First-principles data

According to rev-vdW-DF2, Al(N(CH₃)₂)I2* on D0₂₃-ZrAl₃(110) (Al-terminated) (remark: this method missed its lab check on binding energies; some starts fell apart, so it may be short-lived) has a G_ads (harmonic), 10 Pa, 200 °C of -1.36 eV, a G_ads (harmonic), 10 Pa, 300 °C of -1.06 eV and a G_ads (harmonic), 10 Pa, 400 °C of -0.76 eV.